First-principles data

When the (100) surface of SrNiGa₃ intermetallic in I4mm, No. 107 (film 6.4 angstroms in thickness) is calculated with r2SCAN meta-GGA, the mean distance to the nearest neighbour is 2.564 Å, the distance between the film's outermost nuclei is 4.505 Å and the shortest distance between two atoms is 2.346 Å.

We ran r2SCAN meta-GGA on the (101) surface of TaNb₉ intermetallic in P4/mmm, No. 123 (film 6.4 angstroms in thickness) and found that its mean distance to the nearest neighbour is 2.723 Å, its distance between the film's outermost nuclei is 5.396 Å and its shortest distance between two atoms is 2.684 Å.

When the (001) surface of CdTl₂GeS₄ in I4̄2m, No. 121 (film 13.0 angstroms in thickness) is calculated with r2SCAN meta-GGA, the mean distance to the nearest neighbour is 2.497 Å, the distance between the film's outermost nuclei is 12.61 Å and the shortest distance between two atoms is 2.188 Å.

When the (001) surface of Pt₅PdCu₆ intermetallic in P2/m, No. 10 (film 19.5 angstroms in thickness) is calculated with r2SCAN meta-GGA, the mean distance to the nearest neighbour is 2.624 Å, the distance between the film's outermost nuclei is 17.39 Å and the shortest distance between two atoms is 2.606 Å.

When the (100) surface of Ti2Si in I4/mcm (15.2 Å film) is calculated with r2SCAN meta-GGA, the mean distance to the nearest neighbour is 2.551 Å, the distance between the film's outermost nuclei is 13.80 Å and the shortest distance between two atoms is 2.459 Å.

When the (110) surface of Sc₅CuZn₄ intermetallic in P4/mmm, No. 123 (film 9.3 angstroms in thickness) is calculated with r2SCAN meta-GGA, the mean distance to the nearest neighbour is 2.782 Å, the distance between the film's outermost nuclei is 7.144 Å and the shortest distance between two atoms is 2.632 Å.

When the (100) surface of SrIrPdGa₂ intermetallic in P4/nmm, No. 129 (film 4.3 angstroms in thickness) is calculated with r2SCAN meta-GGA, the mean distance to the nearest neighbour is 2.582 Å, the distance between the film's outermost nuclei is 2.764 Å and the shortest distance between two atoms is 2.393 Å.

When the (010) surface of vanadium selenide (V₂Se₃) in Cm, No. 8 (film 10.3 angstroms in thickness) is calculated with DFT (PBEsol), the mean distance to the nearest neighbour is 2.403 Å, the distance between the film's outermost nuclei is 9.122 Å and the shortest distance between two atoms is 2.325 Å.